With r2SCAN+D3(BJ), we obtain for a hexagonal BaCdOS(11-20) slab [P63mc] (4.2 Å thick film) (remark: doubtful: it includes the strain energy of another functional's geometry) a surface formation energy of 0.64 J/m2.

Calculations on the (11-20) surface of La2ZnPtO6 [R-3] (8.5 Å film) with SevenNet-0 (machine-learned potential) yield a surface formation energy of 0.86 J/m2.

Calculations on a rock-salt ZrN(001) slab [Fm-3m] (11.4 Å thick film) with PBEsol yield a surface formation energy of 1.60 J/m2.

Calculations on an orthorhombic Y3RhPd2InSn2(010) slab [Amm2] (19.9 Å thick film) with vdW-DF-cx (remark: doubtful: it includes the strain energy of another functional's geometry) yield a surface formation energy of 1.56 J/m2.

With r²SCAN, we obtain for an orthorhombic RbLiCl2(100) slab [Cmcm] (8.2 Å thick film) a surface formation energy of 0.24 J/m2.

Calculations on a tetragonal VMo4Ge3(101) slab [I4/mcm] (10.9 Å thick film) with r²SCAN yield a surface formation energy of 1.93 J/m2.

Calculations on a tetragonal Ta4W5(101) slab [I4/mmm] (6.1 Å thick film) with PBEsol yield a surface formation energy of 3.67 J/m2.

Calculations on a monoclinic IrIn(010) slab [C2/m] (8.9 Å thick film) with r²SCAN yield a surface formation energy of 1.31 J/m2.